Relaxed structures from a DFT study of RuCl2(CO)3 adsorbed on Ru/Si-terminated CsCl-type RuSi(110) precovered with 10.3 H per nm²

They can include metastable forms and reference structures, such as a clean host or a free molecule. Learned potentials proposed many of the starting structures, and made any amorphous part.

A slab (C3Cl2H10O3Ru33Si32), relaxed in rev-vdW-DF2 with the first 32 atoms held:
83
Lattice="10.1525 0 0 -3.3842 9.5719 0 0 0 25" pbc="T T F"
Ru 0.846 1.196 6
Si 3.384 1.196 6
Ru 5.922 1.196 6
Si 8.46 1.196 6
Si 0 3.59 6
Ru 2.538 3.59 6
Si 5.076 3.59 6
Ru 7.614 3.59 6
Ru -0.846 5.982 6
Si 1.692 5.982 6
Ru 4.23 5.982 6
Si 6.768 5.982 6
Si -1.692 8.375 6
Ru 0.846 8.375 6
Si 3.384 8.375 6
Ru 5.922 8.375 6
Si 0 0 8.072
Ru 2.538 0 8.072
Si 5.076 0 8.072
Ru 7.614 0 8.072
Ru -0.846 2.393 8.072
Si 1.692 2.393 8.072
Ru 4.23 2.393 8.072
Si 6.768 2.393 8.072
Si -1.692 4.786 8.072
Ru 0.846 4.786 8.072
Si 3.384 4.786 8.072
Ru 5.922 4.786 8.072
Ru -2.538 7.179 8.072
Si 0 7.179 8.072
Ru 2.538 7.179 8.072
Si 5.076 7.179 8.072
Ru 0.835 1.205 10.128
Ru 5.913 1.193 10.133
Si 8.462 1.198 10.148
Ru 7.615 3.6 10.133
Si -1.693 8.375 10.139
Ru 5.912 8.383 10.13
Si 3.38 1.192 10.185
Si 0.006 3.603 10.172
Ru 2.534 3.591 10.166
Si 5.077 3.588 10.164
Ru -0.823 5.98 10.174
Si 1.698 5.98 10.204
Ru 4.228 5.987 10.167
Si 6.77 5.985 10.186
Ru 0.857 8.356 10.174
Si 3.375 8.368 10.172
Si 6.772 2.391 12.141
Si 0.023 7.163 12.148
Ru 2.46 0.026 12.213
Si 5.064 0.035 12.177
Ru 7.599 0.012 12.209
Si 10.125 0.018 12.183
Si 1.694 2.338 12.181
Ru 4.255 2.384 12.241
Ru 9.296 2.412 12.208
Si 3.417 4.762 12.18
Ru 5.935 4.758 12.242
Si 8.423 4.786 12.178
Si 5.128 7.194 12.181
Ru 7.562 7.236 12.215
Ru 0.887 4.723 12.268
Ru 2.616 7.171 12.268
H 1.781 3.929 13.402
H 3.671 6.602 13.401
H 6.874 0.552 13.568
H 4.99 1.8 13.581
H -0.066 1.909 13.56
H 3.551 2.916 13.61
H 8.547 2.917 13.567
H 6.728 4.258 13.582
H 5.196 5.242 13.611
H 4.955 9.011 13.561
C 2.208 0.12 14.347
C 7.391 7.44 14.347
Ru -0.785 7.735 14.403
Cl -0.253 5.291 14.49
Cl 1.695 8.058 14.49
O 1.952 1.026 15.066
O 6.455 7.375 15.069
C -0.901 7.815 16.35
O -0.991 7.876 17.49

A slab (C3Cl2H10O3Ru33Si32), relaxed in rev-vdW-DF2 with the first 32 atoms held:
83
Lattice="10.1525 0 0 -3.3842 9.5719 0 0 0 25" pbc="T T F"
Ru 0.846 1.196 6
Si 3.384 1.196 6
Ru 5.922 1.196 6
Si 8.46 1.196 6
Si 0 3.59 6
Ru 2.538 3.59 6
Si 5.076 3.59 6
Ru 7.614 3.59 6
Ru -0.846 5.982 6
Si 1.692 5.982 6
Ru 4.23 5.982 6
Si 6.768 5.982 6
Si -1.692 8.375 6
Ru 0.846 8.375 6
Si 3.384 8.375 6
Ru 5.922 8.375 6
Si 0 0 8.072
Ru 2.538 0 8.072
Si 5.076 0 8.072
Ru 7.614 0 8.072
Ru -0.846 2.393 8.072
Si 1.692 2.393 8.072
Ru 4.23 2.393 8.072
Si 6.768 2.393 8.072
Si -1.692 4.786 8.072
Ru 0.846 4.786 8.072
Si 3.384 4.786 8.072
Ru 5.922 4.786 8.072
Ru -2.538 7.179 8.072
Si 0 7.179 8.072
Ru 2.538 7.179 8.072
Si 5.076 7.179 8.072
Ru 0.835 1.205 10.129
Ru 5.912 1.194 10.134
Si 8.462 1.197 10.148
Ru 7.614 3.6 10.134
Si -1.693 8.376 10.139
Ru 5.911 8.383 10.129
Si 3.381 1.192 10.184
Si 0.006 3.603 10.172
Ru 2.534 3.591 10.166
Si 5.077 3.589 10.164
Ru -0.824 5.979 10.175
Si 1.698 5.979 10.205
Ru 4.228 5.987 10.167
Si 6.771 5.986 10.185
Ru 0.857 8.355 10.174
Si 3.374 8.367 10.172
Si 6.772 2.391 12.141
Si 0.022 7.165 12.147
Ru 2.463 0.027 12.213
Si 5.065 0.035 12.177
Ru 7.597 0.01 12.209
Si 10.125 0.019 12.183
Si 1.695 2.338 12.18
Ru 4.256 2.385 12.242
Ru 9.295 2.41 12.209
Si 3.418 4.762 12.18
Ru 5.937 4.76 12.243
Si 8.424 4.786 12.179
Si 5.128 7.194 12.18
Ru 7.561 7.239 12.214
Ru 0.888 4.721 12.268
Ru 2.615 7.168 12.268
H 1.792 3.942 13.404
H 3.668 6.595 13.4
H 6.87 0.547 13.568
H 4.992 1.804 13.582
H -0.065 1.909 13.561
H 3.552 2.906 13.614
H 8.546 2.914 13.568
H 6.729 4.26 13.583
H 5.204 5.246 13.613
H 4.95 9.006 13.562
C 2.21 0.119 14.345
C 7.389 7.443 14.345
Ru -0.785 7.732 14.402
Cl -0.262 5.285 14.486
Cl 1.696 8.049 14.491
O 1.954 1.024 15.066
O 6.453 7.378 15.068
C -0.9 7.813 16.349
O -0.986 7.875 17.489

A slab (C3Cl2H10O3Ru33Si32), relaxed in rev-vdW-DF2 with the first 32 atoms held:
83
Lattice="10.1525 0 0 -3.3842 9.5719 0 0 0 25" pbc="T T F"
Ru 0.846 1.196 6
Si 3.384 1.196 6
Ru 5.922 1.196 6
Si 8.46 1.196 6
Si 0 3.59 6
Ru 2.538 3.59 6
Si 5.076 3.59 6
Ru 7.614 3.59 6
Ru -0.846 5.982 6
Si 1.692 5.982 6
Ru 4.23 5.982 6
Si 6.768 5.982 6
Si -1.692 8.375 6
Ru 0.846 8.375 6
Si 3.384 8.375 6
Ru 5.922 8.375 6
Si 0 0 8.072
Ru 2.538 0 8.072
Si 5.076 0 8.072
Ru 7.614 0 8.072
Ru -0.846 2.393 8.072
Si 1.692 2.393 8.072
Ru 4.23 2.393 8.072
Si 6.768 2.393 8.072
Si -1.692 4.786 8.072
Ru 0.846 4.786 8.072
Si 3.384 4.786 8.072
Ru 5.922 4.786 8.072
Ru -2.538 7.179 8.072
Si 0 7.179 8.072
Ru 2.538 7.179 8.072
Si 5.076 7.179 8.072
Ru 0.835 1.216 10.125
Ru 5.92 1.198 10.129
Si 8.482 1.228 10.148
Si 0.026 3.623 10.145
Ru 2.554 3.578 10.139
Si 5.083 3.567 10.145
Ru 7.614 3.616 10.134
Si -1.702 8.367 10.144
Ru 5.918 8.38 10.143
Si 3.364 1.175 10.181
Ru -0.83 5.995 10.16
Si 1.702 5.999 10.187
Ru 4.205 6 10.201
Si 6.762 5.974 10.194
Ru 0.856 8.363 10.174
Si 3.394 8.4 10.181
Si 6.785 2.398 12.143
Si 3.458 4.611 12.138
Ru 2.411 -0.001 12.206
Si 5.073 0.024 12.175
Si 10.121 0.017 12.187
Ru 7.659 0.105 12.209
Si 1.691 2.365 12.217
Ru -0.804 2.497 12.194
Ru 0.977 4.816 12.218
Si 8.442 4.799 12.186
Si 0.012 7.168 12.157
Si 5.133 7.169 12.193
Ru 7.552 7.175 12.235
Ru 4.234 2.306 12.251
Ru 5.893 4.708 12.254
Ru 2.639 7.322 12.313
H 2.365 5.584 13.12
H 3.894 7.002 13.418
H 8.602 3.049 13.541
H 6.95 0.679 13.565
H 4.923 1.691 13.598
H -0.006 2.021 13.553
H 3.469 2.824 13.602
H 6.668 4.209 13.604
H 5.091 5.197 13.592
H 5.069 9.163 13.557
C 2.147 0.085 14.354
C 7.406 7.355 14.367
Ru -0.774 7.727 14.418
Cl -0.082 5.294 14.528
Cl 1.682 8.208 14.52
O 1.865 0.994 15.059
O 6.483 7.26 15.103
C -0.901 7.779 16.367
O -1.001 7.82 17.507

A slab (C3Cl2H10O3Ru33Si32), relaxed in rev-vdW-DF2 with the first 32 atoms held:
83
Lattice="10.1525 0 0 -3.3842 9.5719 0 0 0 25" pbc="T T F"
Ru 0.846 1.196 6
Si 3.384 1.196 6
Ru 5.922 1.196 6
Si 8.46 1.196 6
Si 0 3.59 6
Ru 2.538 3.59 6
Si 5.076 3.59 6
Ru 7.614 3.59 6
Ru -0.846 5.982 6
Si 1.692 5.982 6
Ru 4.23 5.982 6
Si 6.768 5.982 6
Si -1.692 8.375 6
Ru 0.846 8.375 6
Si 3.384 8.375 6
Ru 5.922 8.375 6
Si 0 0 8.072
Ru 2.538 0 8.072
Si 5.076 0 8.072
Ru 7.614 0 8.072
Ru -0.846 2.393 8.072
Si 1.692 2.393 8.072
Ru 4.23 2.393 8.072
Si 6.768 2.393 8.072
Si -1.692 4.786 8.072
Ru 0.846 4.786 8.072
Si 3.384 4.786 8.072
Ru 5.922 4.786 8.072
Ru -2.538 7.179 8.072
Si 0 7.179 8.072
Ru 2.538 7.179 8.072
Si 5.076 7.179 8.072
Ru 0.86 1.219 10.091
Ru 5.92 1.183 10.126
Ru 7.618 3.592 10.128
Ru 4.24 5.968 10.136
Ru 0.813 8.378 10.144
Ru 5.897 8.356 10.087
Si 3.374 1.19 10.205
Si 8.503 1.153 10.177
Si -0.001 3.589 10.179
Ru 2.536 3.601 10.166
Si 5.08 3.596 10.168
Ru -0.842 5.995 10.176
Si 1.698 5.971 10.201
Si 6.774 6.011 10.207
Si -1.734 8.412 10.188
Si 3.381 8.357 10.173
Si 6.767 2.39 12.14
Si 0.052 7.172 12.136
Si 5.055 0.02 12.161
Ru 7.592 0.001 12.218
Si 1.678 2.32 12.159
Ru 4.276 2.406 12.23
Ru 9.27 2.381 12.207
Si 3.424 4.817 12.198
Ru 5.953 4.785 12.247
Si 8.421 4.798 12.175
Ru 2.57 7.158 12.172
Si 5.105 7.209 12.182
Ru 2.456 0.037 12.268
Ru 0.853 4.687 12.253
Ru 7.552 7.298 12.258
Si 10.085 0.056 12.998
H 1.723 3.821 13.359
H 6.821 0.573 13.543
H 8.42 2.856 13.523
H 4.99 1.847 13.589
H -0.16 2.028 13.633
H 3.587 2.994 13.583
H 6.705 4.317 13.617
H 5.172 5.311 13.585
H 4.788 9.009 13.643
C 2.507 0.088 14.422
C 7.49 7.273 14.4
Ru -0.688 7.659 14.402
H 10.094 0.073 14.497
Cl -0.309 5.21 14.456
Cl 1.836 7.762 14.537
O 2.519 0.999 15.173
O 6.629 6.982 15.155
C -0.794 7.739 16.36
O -0.885 7.814 17.498

A slab (C3Cl2H10O3Ru33Si32), relaxed in rev-vdW-DF2 with the first 32 atoms held:
83
Lattice="10.1525 0 0 -3.3842 9.5719 0 0 0 25" pbc="T T F"
Ru 0.846 1.196 6
Si 3.384 1.196 6
Ru 5.922 1.196 6
Si 8.46 1.196 6
Si 0 3.59 6
Ru 2.538 3.59 6
Si 5.076 3.59 6
Ru 7.614 3.59 6
Ru -0.846 5.982 6
Si 1.692 5.982 6
Ru 4.23 5.982 6
Si 6.768 5.982 6
Si -1.692 8.375 6
Ru 0.846 8.375 6
Si 3.384 8.375 6
Ru 5.922 8.375 6
Si 0 0 8.072
Ru 2.538 0 8.072
Si 5.076 0 8.072
Ru 7.614 0 8.072
Ru -0.846 2.393 8.072
Si 1.692 2.393 8.072
Ru 4.23 2.393 8.072
Si 6.768 2.393 8.072
Si -1.692 4.786 8.072
Ru 0.846 4.786 8.072
Si 3.384 4.786 8.072
Ru 5.922 4.786 8.072
Ru -2.538 7.179 8.072
Si 0 7.179 8.072
Ru 2.538 7.179 8.072
Si 5.076 7.179 8.072
Ru 0.828 1.208 10.126
Ru 5.923 1.19 10.13
Si 0.039 3.606 10.15
Ru 2.552 3.577 10.132
Ru -0.855 6.008 10.147
Si -1.706 8.361 10.139
Si 3.356 1.166 10.175
Si 8.474 1.212 10.153
Si 5.053 3.564 10.162
Ru 7.599 3.614 10.157
Si 1.713 5.994 10.189
Ru 4.23 5.985 10.184
Si 6.748 5.965 10.193
Ru 0.849 8.359 10.165
Si 3.382 8.385 10.176
Ru 5.924 8.372 10.152
Si -1.577 4.763 12.102
Si 5.068 0.018 12.183
Si 10.128 0.014 12.193
Ru 7.636 0.071 12.219
Ru 4.196 2.294 12.225
Si 1.698 2.373 12.207
Si 6.783 2.385 12.153
Ru -0.818 2.45 12.215
Si 3.368 4.721 12.223
Ru 0.926 4.794 12.171
Si 0.023 7.148 12.165
Si 5.096 7.205 12.184
Ru -0.98 9.537 12.197
Ru 5.83 4.649 12.302
Ru 7.522 7.117 12.286
Ru 2.634 7.255 12.253
H 7.216 5.514 13.133
H 3.762 6.753 13.383
H 6.932 0.656 13.573
H 4.878 1.657 13.573
H -0.028 1.971 13.575
H 3.408 2.803 13.57
H 8.599 3.036 13.557
H 6.427 3.769 13.564
H 4.994 5.071 13.639
H 4.992 9.078 13.574
C 2.182 0.075 14.355
C 7.442 7.417 14.448
Ru -0.749 7.722 14.446
Cl 0.09 5.296 14.538
Cl 1.716 8.182 14.467
O 1.917 0.998 15.048
O 6.499 7.389 15.162
C -0.794 7.781 16.389
O -0.836 7.829 17.533
